Calculated properties

| Crystal | Symmetry | System | Theory | Result |
|---|---|---|---|---|
| Nb6PtGa | Pm-3 | - | HSE | density of states within about 0.2 eV of the Fermi energy 1.134 states/eV per atom |
| CuScSi | P6₃/mmc | -0.8% equibiaxial strain in (0001) | HSE | density of states within about 0.2 eV of the Fermi energy 0.268 states/eV per atom; E_strained − E_unstrained 1.580 meV atom⁻¹; mean in-plane normal stress in the tension-positive convention -2.011 GPa |